Relaxed structures from a DFT study of Cd on Zn's site at the Zn core of the 30° Shockley partial in ZnTe (F-43m)

They can include metastable forms and reference structures, such as a clean host or a free molecule. Learned potentials proposed many of the starting structures, and made any amorphous part.

Carriers that the clean core traps (288 Te and 288 Zn atoms, charge +1, net moment 1 μB), relaxed in r2SCAN:
576
Lattice="23.1802 -21.2111 1.0321 21.8721 21.2111 -1.1864 0 0 17.2967" pbc="T T T"
Te 11.877 10.113 -0.563
Zn 14.385 10.989 -0.451
Zn 29.388 11.063 -0.527
Te 29.386 13.686 -0.488
Te 16.928 6.587 -0.389
Zn 26.927 7.524 -0.41
Te 19.41 10.126 -0.38
Te 26.906 10.158 -0.43
Zn 21.907 11.016 -0.375
Te 14.414 13.658 -0.443
Te 21.921 13.665 -0.351
Zn 16.927 14.532 -0.365
Zn 24.418 14.562 -0.382
Zn 24.517 3.978 -0.264
Te 24.452 6.618 -0.347
Zn 19.424 7.473 -0.35
Te 24.46 17.207 -0.306
Zn 19.505 18.091 -0.261
Te 27.238 -0.455 -0.054
Zn 22.231 0.439 -0.072
Zn 29.669 0.504 -0.071
Zn 14.724 0.368 -0.047
Zn 19.901 -3.096 0.102
Te 17.426 -3.983 0.162
Zn 27.431 -3.107 0.151
Te 30.056 -7.494 0.289
Te 32.582 -3.916 0.28
Zn 12.462 -3.106 0.348
Te 15.008 -7.516 0.35
Zn 32.564 -6.611 0.376
Zn 10.01 -6.648 0.582
Te 9.993 -4.037 0.642
Te 40.166 -4.019 0.744
Zn 35.121 -3.141 0.65
Zn 5.087 -3.099 0.82
Te 35.362 -0.451 0.946
Te 42.827 -0.461 0.91
Te 5.186 -0.448 0.964
Zn 2.734 0.464 1.04
Zn 40.365 0.452 0.961
Te 40.554 3.096 1.178
Zn 5.513 3.978 1.289
Zn 35.691 4.1 1.33
Te 35.677 6.709 1.403
Zn 33.169 0.732 1.543
Zn 8.104 7.47 1.486
Te 10.692 2.987 1.574
Te 33.181 3.29 1.597
Zn 30.653 7.583 1.61
Te 30.65 10.201 1.62
Zn 13.177 3.914 1.721
Te 13.154 6.58 1.674
Te 28.193 6.648 1.747
Te 15.65 10.122 1.722
Zn 25.652 11.038 1.74
Zn 28.151 14.574 1.69
Zn 28.226 4.018 1.823
Te 20.699 6.606 1.822
Zn 15.656 7.46 1.759
Zn 23.186 7.497 1.812
Te 23.163 10.141 1.785
Zn 18.153 11.002 1.778
Te 18.175 13.659 1.797
Te 25.658 13.677 1.769
Zn 20.68 14.548 1.816
Te 18.283 3.072 1.878
Te 25.782 3.085 1.908
Zn 20.766 3.959 1.904
Te 20.733 17.199 1.891
Zn 23.239 18.106 1.871
Zn 11.173 0.341 2.021
Te 16.029 -0.47 2.133
Te 23.501 -0.453 2.106
Te 30.968 -0.441 2.118
Zn 18.488 0.432 2.084
Zn 25.964 0.448 2.087
Te 26.156 -18.102 2.287
Zn 21.188 -17.209 2.312
Te 21.172 -3.977 2.274
Te 28.733 -3.971 2.34
Zn 16.166 -3.106 2.324
Zn 23.656 -3.099 2.264
Te 21.252 -14.565 2.39
Te 28.754 -14.576 2.409
Zn 23.759 -13.68 2.375
Te 23.776 -11.029 2.397
Zn 26.282 -10.157 2.419
Zn 18.784 -10.139 2.43
Te 18.751 -7.501 2.407
Te 26.27 -7.5 2.382
Zn 21.24 -6.621 2.361
Zn 28.775 -6.64 2.436
Zn 31.241 -3.12 2.39
Zn 16.308 -13.646 2.475
Te 31.301 -11.067 2.508
Te 16.289 -11.019 2.51
Zn 13.755 -6.654 2.527
Te 13.713 -4.032 2.478
Zn 33.808 -10.193 2.613
Te 33.823 -7.51 2.562
Zn 11.279 -10.152 2.674
Te 11.266 -7.533 2.716
Zn 36.343 -6.674 2.746
Te 36.395 -3.999 2.815
Zn 8.797 -3.11 2.845
Zn 38.932 -3.131 2.911
Te 6.302 -4.004 2.956
Te 8.854 -0.48 3.046
Te 39.094 -0.466 3.106
Zn 6.432 0.493 3.124
Zn 36.665 0.506 3.132
Zn 44.081 0.455 3.087
Te 1.494 -0.449 3.193
Zn 39.356 4.016 3.354
Te 6.777 3.114 3.454
Te 36.85 3.127 3.465
Zn 9.36 3.94 3.64
Zn 34.428 7.579 3.587
Te 9.352 6.6 3.673
Zn 31.886 4.13 3.779
Te 31.924 6.732 3.756
Zn 11.874 7.446 3.817
Te 11.882 10.125 3.764
Zn 29.389 11.065 3.796
Te 29.389 13.69 3.836
Te 14.51 3.058 3.933
Te 16.934 6.599 3.939
Zn 26.927 7.525 3.913
Te 19.412 10.131 3.944
Te 26.907 10.159 3.894
Zn 14.389 10.994 3.876
Zn 21.909 11.019 3.949
Te 14.416 13.662 3.883
Zn 24.419 14.565 3.942
Te 29.489 3.123 3.991
Zn 17.001 3.947 4.022
Te 24.452 6.618 3.976
Zn 19.43 7.48 3.977
Te 21.922 13.668 3.973
Zn 16.929 14.534 3.961
Te 24.462 17.21 4.016
Te 22.046 3.079 4.082
Zn 24.516 3.978 4.059
Zn 19.505 18.091 4.064
Zn 22.23 0.439 4.249
Te 12.365 -0.502 4.335
Te 19.763 -0.454 4.261
Te 27.238 -0.454 4.271
Zn 14.801 0.438 4.292
Zn 29.669 0.504 4.253
Te 24.937 -3.976 4.443
Zn 19.904 -3.096 4.427
Te 22.408 -18.109 4.465
Zn 24.926 -17.212 4.457
Te 24.999 -14.563 4.534
Te 22.502 -7.5 4.528
Zn 24.998 -6.628 4.533
Te 17.43 -3.988 4.488
Zn 27.43 -3.106 4.475
Te 17.522 -14.559 4.623
Zn 20.023 -13.671 4.56
Zn 27.517 -13.695 4.574
Te 20.026 -11.028 4.587
Te 27.539 -11.035 4.588
Zn 22.525 -10.148 4.558
Te 30.058 -7.503 4.614
Zn 17.493 -6.625 4.572
Te 32.582 -3.918 4.603
Zn 12.455 -3.119 4.631
Zn 30.056 -10.182 4.665
Zn 15.038 -10.148 4.686
Te 15.011 -7.522 4.68
Zn 32.564 -6.614 4.7
Te 12.538 -11.013 4.819
Zn 10.019 -6.663 4.9
Te 10.005 -4.046 4.968
Zn 35.121 -3.143 4.974
Te 40.166 -4.018 5.069
Zn 5.091 -3.095 5.138
Te 42.823 -0.461 5.234
Te 35.363 -0.452 5.27
Te 5.211 -0.445 5.282
Zn 40.362 0.453 5.285
Zn 10.066 0.35 5.359
Zn 2.752 0.462 5.365
Te 40.552 3.096 5.502
Zn 5.529 3.974 5.626
Zn 35.692 4.099 5.655
Te 35.678 6.708 5.727
Te 10.585 2.983 5.805
Zn 8.114 7.452 5.846
Zn 33.171 0.731 5.866
Te 33.182 3.289 5.921
Zn 30.653 7.585 5.934
Te 30.65 10.203 5.944
Zn 13.141 3.832 6.046
Te 13.127 6.527 5.999
Te 15.641 10.104 6.047
Zn 28.143 14.567 6.016
Zn 28.225 4.019 6.147
Te 20.702 6.607 6.147
Te 28.192 6.649 6.071
Zn 15.63 7.435 6.085
Zn 23.188 7.496 6.136
Te 23.163 10.139 6.109
Zn 18.145 10.992 6.103
Zn 25.651 11.034 6.064
Te 18.172 13.652 6.122
Te 25.652 13.672 6.093
Zn 20.677 14.544 6.141
Te 18.292 3.073 6.207
Te 25.781 3.086 6.231
Zn 20.773 3.961 6.231
Te 20.733 17.197 6.215
Zn 23.24 18.104 6.195
Te 23.498 -0.453 6.43
Te 30.969 -0.441 6.442
Zn 18.505 0.433 6.41
Zn 25.962 0.448 6.411
Te 16.049 -0.466 6.462
Te 26.167 -18.103 6.612
Zn 21.186 -17.209 6.636
Te 21.172 -3.977 6.599
Zn 16.157 -3.108 6.641
Zn 23.656 -3.098 6.589
Te 21.251 -14.564 6.713
Te 28.76 -14.58 6.742
Zn 23.757 -13.678 6.698
Te 23.775 -11.028 6.72
Zn 26.28 -10.156 6.741
Te 18.751 -7.501 6.733
Te 26.27 -7.499 6.705
Zn 21.241 -6.621 6.686
Te 28.733 -3.97 6.663
Zn 31.241 -3.12 6.714
Zn 16.31 -13.647 6.801
Te 31.304 -11.078 6.846
Te 16.291 -11.021 6.836
Zn 18.785 -10.138 6.756
Zn 13.752 -6.636 6.844
Zn 28.775 -6.638 6.756
Te 13.699 -4.014 6.796
Zn 33.806 -10.191 6.94
Te 33.822 -7.508 6.887
Zn 11.279 -10.145 7
Te 11.266 -7.525 7.046
Zn 36.342 -6.672 7.071
Te 36.394 -3.998 7.14
Zn 8.771 -3.107 7.14
Zn 38.931 -3.13 7.235
Te 6.286 -4.016 7.28
Te 39.095 -0.466 7.431
Zn 44.081 0.454 7.407
Te 1.493 -0.45 7.511
Te 8.89 -0.538 7.464
Zn 6.48 0.414 7.47
Zn 36.666 0.506 7.456
Zn 39.356 4.016 7.68
Te 6.768 3.062 7.792
Te 36.85 3.126 7.79
Zn 34.428 7.579 7.91
Zn 9.355 3.801 7.988
Te 9.364 6.513 8.016
Zn 31.885 4.13 8.103
Te 31.924 6.733 8.079
Zn 11.864 7.432 8.136
Te 11.877 10.113 8.085
Zn 29.388 11.063 8.121
Zn 26.927 7.524 8.238
Te 26.906 10.158 8.218
Zn 14.385 10.989 8.198
Te 14.414 13.658 8.206
Te 29.386 13.686 8.16
Te 14.487 3.022 8.259
Te 29.489 3.123 8.314
Zn 16.973 3.931 8.337
Te 16.928 6.587 8.26
Te 24.453 6.618 8.301
Zn 19.424 7.473 8.299
Te 19.41 10.126 8.268
Zn 21.907 11.016 8.273
Te 21.921 13.665 8.297
Zn 16.927 14.532 8.283
Zn 24.418 14.562 8.267
Te 24.46 17.207 8.342
Te 22.049 3.079 8.408
Zn 24.517 3.978 8.384
Zn 19.505 18.091 8.387
Te 12.309 -0.56 8.553
Te 19.764 -0.453 8.591
Te 27.238 -0.455 8.594
Zn 14.724 0.369 8.601
Zn 22.231 0.439 8.576
Zn 29.669 0.504 8.577
Te 22.407 -18.109 8.787
Zn 24.924 -17.212 8.776
Te 17.426 -3.983 8.81
Te 24.938 -3.977 8.767
Zn 19.901 -3.096 8.75
Zn 27.431 -3.107 8.8
Te 17.523 -14.56 8.948
Te 24.995 -14.562 8.856
Zn 20.024 -13.671 8.885
Zn 27.51 -13.688 8.895
Te 20.027 -11.029 8.912
Te 27.537 -11.029 8.91
Zn 22.526 -10.148 8.883
Te 22.503 -7.501 8.852
Te 30.056 -7.494 8.937
Zn 17.49 -6.621 8.897
Zn 24.999 -6.629 8.857
Te 32.582 -3.916 8.928
Zn 30.051 -10.166 8.984
Zn 15.037 -10.143 9.008
Te 15.008 -7.516 8.998
Zn 32.565 -6.611 9.025
Zn 12.462 -3.107 8.996
Te 12.539 -11.014 9.141
Zn 10.01 -6.648 9.231
Te 9.993 -4.037 9.29
Zn 35.121 -3.141 9.299
Te 40.166 -4.019 9.393
Zn 5.087 -3.099 9.468
Te 35.362 -0.451 9.594
Te 42.827 -0.461 9.558
Te 5.186 -0.448 9.613
Zn 40.365 0.452 9.609
Zn 2.734 0.464 9.688
Te 40.554 3.096 9.826
Zn 5.513 3.978 9.937
Zn 35.691 4.1 9.979
Te 35.677 6.709 10.051
Zn 8.104 7.47 10.134
Zn 33.169 0.732 10.191
Te 10.692 2.987 10.222
Te 33.181 3.29 10.246
Te 13.154 6.58 10.323
Zn 30.654 7.583 10.258
Te 30.65 10.201 10.268
Zn 28.151 14.574 10.338
Zn 13.177 3.914 10.37
Te 28.193 6.648 10.395
Zn 15.656 7.46 10.408
Te 15.65 10.122 10.371
Te 23.163 10.141 10.433
Zn 18.153 11.002 10.426
Zn 25.652 11.038 10.388
Te 18.175 13.659 10.446
Te 25.658 13.677 10.417
Te 18.283 3.072 10.526
Zn 28.226 4.018 10.471
Te 20.699 6.606 10.47
Zn 23.186 7.497 10.46
Zn 20.68 14.548 10.465
Te 20.733 17.199 10.54
Zn 23.239 18.106 10.519
Te 25.782 3.085 10.556
Zn 20.766 3.959 10.552
Zn 11.173 0.341 10.67
Zn 18.488 0.432 10.732
Zn 25.964 0.448 10.735
Te 16.029 -0.47 10.781
Te 23.501 -0.453 10.754
Te 30.968 -0.441 10.766
Te 26.156 -18.102 10.935
Te 21.172 -3.977 10.922
Zn 23.656 -3.099 10.913
Zn 21.188 -17.209 10.96
Te 21.252 -14.565 11.038
Zn 23.759 -13.68 11.024
Te 23.776 -11.029 11.045
Te 26.27 -7.499 11.031
Zn 21.24 -6.621 11.01
Te 28.733 -3.971 10.989
Zn 16.166 -3.106 10.973
Zn 31.241 -3.12 11.038
Te 28.754 -14.576 11.057
Zn 16.309 -13.645 11.124
Zn 26.282 -10.157 11.067
Zn 18.784 -10.139 11.079
Te 18.751 -7.501 11.055
Zn 28.775 -6.64 11.085
Te 13.713 -4.032 11.126
Te 31.301 -11.067 11.157
Te 16.289 -11.019 11.159
Te 33.823 -7.51 11.21
Zn 13.755 -6.654 11.175
Zn 11.279 -10.152 11.323
Zn 33.808 -10.193 11.261
Te 11.267 -7.533 11.364
Zn 36.343 -6.673 11.394
Te 36.394 -3.999 11.463
Zn 8.797 -3.11 11.493
Te 6.302 -4.004 11.604
Zn 38.931 -3.13 11.559
Te 8.854 -0.48 11.694
Zn 44.081 0.455 11.735
Te 39.095 -0.466 11.754
Te 1.493 -0.449 11.841
Zn 6.432 0.493 11.773
Zn 36.665 0.505 11.78
Zn 39.356 4.016 12.003
Te 6.777 3.114 12.102
Te 36.85 3.126 12.113
Zn 34.427 7.579 12.235
Zn 9.36 3.94 12.288
Te 9.352 6.6 12.321
Zn 31.886 4.129 12.427
Te 31.924 6.732 12.404
Te 11.882 10.125 12.413
Zn 29.389 11.065 12.445
Zn 11.874 7.446 12.465
Te 26.907 10.159 12.542
Zn 14.389 10.994 12.524
Te 14.416 13.662 12.531
Te 29.389 13.69 12.484
Te 14.51 3.058 12.582
Te 29.489 3.123 12.639
Te 16.934 6.599 12.588
Te 24.452 6.618 12.624
Zn 19.43 7.48 12.626
Zn 26.927 7.525 12.561
Te 19.412 10.131 12.593
Zn 21.909 11.019 12.598
Te 21.922 13.668 12.621
Zn 16.929 14.534 12.609
Zn 24.419 14.565 12.59
Te 22.046 3.079 12.73
Zn 17.001 3.947 12.67
Zn 24.516 3.978 12.707
Te 24.462 17.21 12.665
Zn 19.505 18.091 12.712
Te 19.763 -0.454 12.909
Te 27.238 -0.454 12.919
Zn 14.802 0.438 12.94
Zn 22.23 0.439 12.897
Zn 29.669 0.504 12.902
Te 12.365 -0.502 12.983
Te 22.408 -18.109 13.113
Zn 24.926 -17.212 13.106
Te 17.43 -3.988 13.137
Te 24.937 -3.976 13.092
Zn 19.904 -3.096 13.075
Zn 27.43 -3.106 13.123
Te 24.999 -14.563 13.183
Zn 20.023 -13.671 13.208
Zn 27.517 -13.695 13.222
Te 20.026 -11.028 13.236
Te 27.539 -11.034 13.236
Zn 22.525 -10.148 13.206
Te 22.502 -7.5 13.176
Zn 17.493 -6.625 13.22
Zn 24.998 -6.628 13.181
Te 17.522 -14.559 13.272
Zn 30.056 -10.182 13.313
Zn 15.038 -10.148 13.334
Te 15.011 -7.522 13.328
Te 30.058 -7.503 13.263
Zn 32.564 -6.614 13.348
Te 32.581 -3.918 13.252
Zn 12.455 -3.119 13.279
Te 12.538 -11.013 13.467
Zn 10.019 -6.663 13.549
Te 10.005 -4.046 13.616
Zn 35.121 -3.142 13.622
Te 40.166 -4.018 13.717
Zn 5.091 -3.095 13.786
Te 35.363 -0.452 13.919
Te 42.823 -0.461 13.883
Te 5.211 -0.445 13.93
Zn 40.362 0.453 13.933
Zn 10.066 0.349 14.008
Zn 2.752 0.462 14.014
Te 40.552 3.096 14.15
Zn 5.529 3.974 14.275
Zn 35.692 4.099 14.302
Te 35.678 6.708 14.375
Zn 33.17 0.732 14.515
Te 10.585 2.983 14.453
Zn 8.114 7.452 14.495
Te 33.182 3.29 14.57
Te 13.127 6.527 14.647
Zn 30.653 7.585 14.582
Te 30.65 10.203 14.592
Zn 13.141 3.832 14.694
Te 28.192 6.649 14.719
Zn 15.63 7.435 14.734
Te 15.641 10.104 14.695
Zn 25.651 11.034 14.712
Te 25.652 13.672 14.741
Zn 28.143 14.567 14.664
Zn 28.225 4.019 14.795
Te 20.702 6.607 14.795
Zn 23.188 7.496 14.785
Te 23.163 10.139 14.757
Zn 18.145 10.993 14.751
Te 18.172 13.652 14.77
Zn 20.677 14.544 14.789
Zn 23.24 18.104 14.843
Te 18.292 3.073 14.855
Te 25.781 3.086 14.88
Zn 20.773 3.961 14.879
Te 20.733 17.197 14.864
Te 16.049 -0.466 15.111
Te 23.498 -0.453 15.078
Te 30.969 -0.441 15.091
Zn 18.505 0.433 15.058
Zn 25.962 0.448 15.06
Te 21.172 -3.977 15.247
Zn 23.657 -3.098 15.237
Te 26.166 -18.103 15.261
Zn 21.186 -17.208 15.284
Zn 23.757 -13.678 15.346
Zn 21.241 -6.621 15.334
Te 28.733 -3.97 15.311
Zn 16.157 -3.108 15.289
Te 21.251 -14.564 15.361
Te 28.76 -14.58 15.391
Zn 16.31 -13.647 15.449
Te 23.775 -11.028 15.368
Zn 26.28 -10.156 15.389
Zn 18.785 -10.138 15.404
Te 18.751 -7.501 15.382
Te 26.27 -7.499 15.353
Zn 28.775 -6.638 15.405
Te 13.699 -4.014 15.445
Zn 31.241 -3.12 15.362
Te 31.304 -11.078 15.494
Te 16.291 -11.021 15.484
Te 33.822 -7.508 15.535
Zn 13.752 -6.636 15.492
Zn 33.806 -10.191 15.588
Zn 11.279 -10.145 15.648
Te 11.266 -7.525 15.694
Zn 36.342 -6.672 15.719
Te 36.394 -3.998 15.788
Zn 8.771 -3.107 15.788
Te 6.286 -4.016 15.928
Zn 38.931 -3.13 15.883
Te 8.89 -0.538 16.112
Te 39.095 -0.466 16.079
Zn 6.48 0.414 16.118
Zn 36.666 0.506 16.105
Zn 44.081 0.454 16.056
Te 1.493 -0.45 16.159
Zn 39.357 4.016 16.328
Te 6.768 3.062 16.44
Te 36.85 3.127 16.438
Zn 9.355 3.801 16.637
Zn 34.428 7.579 16.558
Te 9.364 6.513 16.664
Te 31.924 6.733 16.728
Zn 31.885 4.13 16.751
Zn 11.864 7.432 16.784
Te 14.487 3.022 16.908
Te 29.489 3.123 16.963
Zn 16.973 3.931 16.985
Te 22.049 3.079 17.056
Te 12.309 -0.56 17.201
Te 19.764 -0.453 17.239
Te 22.407 -18.109 17.435
Zn 24.924 -17.212 17.424
Te 24.938 -3.976 17.416
Te 24.995 -14.562 17.504
Zn 20.024 -13.671 17.533
Zn 27.51 -13.688 17.543
Zn 22.526 -10.148 17.531
Te 22.503 -7.5 17.501
Zn 17.49 -6.621 17.545
Zn 24.999 -6.629 17.506
Te 17.523 -14.56 17.597
Te 20.027 -11.029 17.56
Te 27.537 -11.029 17.558
Zn 30.05 -10.167 17.632
Zn 15.037 -10.143 17.656
Te 12.539 -11.014 17.79
